Computed values

compound; symmetry; theory; E_form [eV per atom]
tetragonal ZrGa2; I41/amd; r²SCAN; -0.61
triclinic C8H34Al2N6O16P4; P-1; r²SCAN+rVV10; -1.05
tetragonal Pd3Ga2; I4/mmm; r²SCAN; -0.58
orthorhombic TaRu2; Pnma; r²SCAN; -0.32
monoclinic Sc4PdPt5; C2/m; r²SCAN; -1.18
trigonal YPd2AgGa2; P-3m1; r²SCAN; -0.66
triclinic C14H18Br2N2S2; P-1; r²SCAN+rVV10; -0.06
tetragonal Sn5GeSb4; I4/mmm; r²SCAN+rVV10; 0.06
ZnGa6Al12; R-3; r²SCAN; 0.12
Na2UO2Se2; C2/m; r²SCAN; -2.12
monoclinic Li2TiS3; C2/m; r²SCAN; -1.55
orthorhombic NbRh2Au; Pmmn; r²SCAN; -0.40
tetragonal Ba2Sr2Bi2Se; I4/mmm; r²SCAN+rVV10; -1.42
trigonal TlAsO3; P-31c; r²SCAN+rVV10; -1.29
tetragonal K4LaPu3O12; I4/mmm; r²SCAN; -2.73
Tl2UPuSe4; P2/m; r²SCAN+rVV10; -1.30
orthorhombic Ga2GeS4; Cccm; r²SCAN; -0.53
ZrPt9Sn2; P4/mmm; r²SCAN; -0.64
monoclinic Cu2Si; Cm; r²SCAN; 0.06
Sr2Pd3AgZn4; P-4m2; r²SCAN; -0.50
BaAg2PbCl6; R3; r²SCAN+rVV10; -1.55
rhombohedral CuAu4Zn2Ge; R-3m; r²SCAN; -0.04
Zr2V3Mo; R-3m; r²SCAN; -0.04
monoclinic Zn2VO4; C2/m; r²SCAN+U; -1.97
rhombohedral MnCu8Zn6; R-3; r²SCAN; -0.02
triclinic CuV2Te2O10; P-1; r²SCAN+U; -1.66
cubic Rb4PbCu3F12; Im-3m; r²SCAN+U; -2.44
orthorhombic YPd4Ge; Pmma; r²SCAN; -0.69
C16H9N3O2; Cc; r²SCAN+rVV10; -0.02
orthorhombic Mn2Pt5Zn; Pbam; r²SCAN; -0.60
HfTi4Ir5; P4/mmm; r²SCAN; -0.94
monoclinic MnNbCl6; C2/c; r²SCAN+U+rVV10; -1.53